| Crystal | Symmetry | System | Functional | Remark | Result |
|---|---|---|---|---|---|
| Ca4Ti3O10 | Pbca, no. 61 | - | r2SCAN+U | - | magnetic moment 0.00 μB per atom |
| MgCN2 | R-3m | - | G0W0@r2SCAN | - | computed band gap by G0W0 6.73 eV |
| AlI3Cl6 (310) | C2/c, no. 15 | - | r2SCAN+rVV10 | - | surface energy 0.14 J/m² |
| alpha-SnS | Pnma, no. 62 | Na on the Sn site (Na_Sn) | a hydrogen-like model (on r2SCAN+rVV10's band mass) | a hydrogen-like estimate | defect's acceptor level by HSE06, above the valence-band top 0.01 eV; defect's deepest level by HSE06, from the nearer band edge 0.01 eV |
| Sr2HgIn3 | Cm, no. 8 | - | DFT-r2SCAN | - | shear modulus 26 GPa; Young's modulus 65 GPa |
| Cs2RuO4 | Pnma, no. 62 | - | DFT-HSE06 | - | computed band gap 2.70 eV |
| Mg3Ir5Si2 | P4/mbm | - | DFT-r2SCAN | - | magnetic moment 0.00 μB per atom |
| MgCdSe2 | P-4m2 | P on Se's site | the study of a defect (r2SCAN+rVV10, against HSE06's band edges) | - | defect's formation energy in mid-gap, under the growth that favours it 1.29 eV |
| W15CoB16 (51-1) | C2, no. 5 | NM calculation | DFT-r2SCAN | - | surface energy 2.40 J/m² |
| stannite Cu2ZnSiS4 | I-42m | (105) surface | DFT-r2SCAN | - | surface energy 0.60 J/m² |
| rocksalt ZrC (100) | - | - | DFT-r2SCAN | on (100), N next to Zr, H to C and Zr | barrier to splitting adsorbed NH3 in r2SCAN 0.87 eV; barrier to splitting gaseous NH3 in r2SCAN 0.09 eV; transition-state energy for splitting NH3 in r2SCAN 0.09 eV |
| CdHfCl6 | P-31c, no. 163 | - | r2SCAN+rVV10 | - | bulk modulus 15 GPa |
| Ga7AlSb8 | F-43m, no. 216 | - | DFT-r2SCAN | - | density 5.34 g/cm³; energy above competing phases 1 meV/atom; cohesive energy 2.98 eV/atom |
| ilmenite-type MgGeO3 | - | - | DFT-r2SCAN | - | binding energy of a hydrogen-like donor 60.8 meV; orbital radius of a hydrogen-like donor 11.5 Å; static permittivity that screens a point charge 10.2 |
| K2Sn3O7 | Pnma, no. 62 | - | DFT-r2SCAN | - | volume 14.1 Å³ per atom |
| CaMg2As2 (10-11) | P-3m1, no. 164 | - | r2SCAN+rVV10 | - | ionization energy 4.00 eV |